Simulation summary

## gaseous SO2(OH), name: hydroxodioxosulfur
ωB97X-D3(BJ) results
max. Hirshfeld spin on one terminal O atom at the central S: 0.22
Hirshfeld spin on the coordinated OH group: 0.13